At the HSE06-D3(BJ)//r2SCAN+rVV10 level, the etch step (*O)2SiF2 + HF(g) → (*O)SiF3 + *OH (HF breaking the Si-O back bond; once the site has reacted with 1 HF) on OH-terminated a-SiO2, 4.1 OH/nm² (at a site where one Si atom starts bonded to F at 1.57, F at 1.58, O at 1.59, O at 1.61 Å, 1.45 nm² cell) (remark: not checked against measurements; one patch of a glass that a learned potential made; one site of one small amorphous model; the surface is metastable, as it has a lower form) shows an adsorption energy before reaction (negative if bound) of -0.61 eV and a reaction energy (from the separated reactants to the product) of -0.58 eV. At the r2SCAN+rVV10 level, the etch step (*Si)2(*SiF)SnF + HF(g) → (*Si)2SnF2 + *SiHF (HF breaking the Sn-Si dimer bond; Sn in place of the reacting Si atom) on Si(100)-(2×1):F with one F per dimer atom (1.18 nm² cell) (remark: not checked against measurements) shows an adsorption energy before reaction (negative if bound) of -0.38 eV and a reaction energy (from the separated reactants to the product) of -0.68 eV.